Simulation summary

ωB97M-V/SMD//B3LYP-D4 gives the attack of aqueous HF that severs the Zn–O bond of Zn(OH)(H2O)2–OSn(OH)3 (a molecular model of indium, gallium, zinc or tin oxides such as IGZO or ITO) (pathway with the entering group first bound to the metal, at 1 M etchant with 3 more explicit waters) (remark: this method missed its lab check; includes the metal's uptake of water; the metal may hold too few waters; forms with a further bridge, which can be much lower, were left out) a reactant complex (RC) electronic energy relative to infinitely separated reactants of -162.2 kJ mol⁻¹, an electronic energy change from the separated reactants to the first transition state (forming the Zn-F bond) of -152.4 kJ mol⁻¹, an electronic energy of the intermediate (bond intact, new non-water ligand on the metal) relative to separated reactants of -177.5 kJ mol⁻¹, a relative electronic energy of TS2 (Zn-O scission, separated reactants as zero) of -142.8 kJ mol⁻¹ and a relative electronic energy of the product complex (separated reactants set to zero) of -158.5 kJ mol⁻¹.
ωB97M-V/SMD//B3LYP-D4 gives the Si–N bond-breaking reaction between HF and Si(OH)2-NH in the Si3N4 model ring Si(OH)2NH(SiH2NH)3 under aqueous conditions (with 3 extra explicit water molecules and 1 M etchant, via an associative route) (remark: this method missed its lab check) a reactant complex (RC) electronic energy relative to infinitely separated reactants of -36.4 kJ mol⁻¹, an electronic energy change from the separated reactants to the first transition state (forming the Si-F bond) of -15.2 kJ mol⁻¹, an electronic energy of adduct IM1 with respect to the separated reactants of -72.5 kJ mol⁻¹, a ΔE_el(separated reactants → adduct IM2) of -75.3 kJ mol⁻¹, a relative electronic energy of TS2 (Si-N scission, separated reactants as zero) of -56.0 kJ mol⁻¹ and a relative electronic energy of the product complex (separated reactants set to zero) of -89.5 kJ mol⁻¹.